Calculated properties

compound	symmetry	experimental value	functional	G [GPa]	modulus of elasticity [GPa]
Mg3In2Sn3As8	P-42m	-	r2SCAN+rVV10	23	61
monoclinic Co2AcSi2	P21/c, no. 14	-	r2SCAN	54	142
monoclinic Ti2PbO6	C2/m, no. 12	-	r2SCAN	65	173
La2CuO2(O2)2	P-1	-	r2SCAN+U+rVV10	52	140
GdLu2H3O3	Pnma	-	r2SCAN	71	179
tetragonal AlW2B2	I-4m2, no. 119	-	r2SCAN	174	433
rhombohedral Ir4Pb3O14	R-3m, no. 166	-	r2SCAN	96	241
BaYPd2	Pmmn	-	r2SCAN	16	41
hexagonal Nb3Zr2N6	P63/mcm, no. 193	-	r2SCAN	170	420
trigonal AlLi3B6C6	P-31m, no. 162	-	r2SCAN+rVV10	127	308
rhombohedral La3Te3S	R3c, no. 161	-	r2SCAN+rVV10	25	64
orthorhombic Zr2AcN3	Immm, no. 71	-	r2SCAN	97	247
triclinic TaCu15Y7LiO32	P1, no. 1	-	r2SCAN+U	73	192
trigonal NdSbSiO6	P312, no. 149	-	r2SCAN	81	210
cubic SnPd3Sc4	Im-3m, no. 229	-	r2SCAN	36	97
RbHf7N8	P-3m1	-	r2SCAN	126	314
orthorhombic MnCo2Sb	Cmcm, no. 63	-	r2SCAN	45	115
hexagonal AlCo3Zr2	P63/mmc, no. 194	-	r2SCAN	52	138
monoclinic Al13O20	C2/m, no. 12	-	r2SCAN	106	268
ZnZrO3	R-3	-	r2SCAN	41	114
A15 Ta	-	Ta (Im-3m): shear modulus 70 GPa; Ta (bcc, Im-3m): Young's modulus 185.7 GPa (polycrystal, 298 K)	r2SCAN	70	189
trigonal Ge3SiO8	P3221, no. 154	-	r2SCAN	31	75
monoclinic GdOHSe	P21/m, no. 11	-	r2SCAN	28	73
tetragonal Ca2Sb	I4/mmm, no. 139	-	r2SCAN	29	70
tetragonal ZnCdMg14O16	P4/mmm, no. 123	-	r2SCAN	119	289
monoclinic TaBa2N3	C2/c, no. 15	-	r2SCAN	31	81
KZn3InSe5	P212121	-	r2SCAN	22	56
tetragonal Ba2IF3	P4/nmm, no. 129	-	r2SCAN	16	41
tetragonal Zn11Pt4Sc	P4/mmm, no. 123	-	PBEsol	54	144
HfTi5N5	C2/m	-	r2SCAN	142	357
orthorhombic CdPt2Ti	Pmma, no. 51	-	r2SCAN	50	135
orthorhombic IrMgAc3	Pnma, no. 62	-	r2SCAN+rVV10	13	34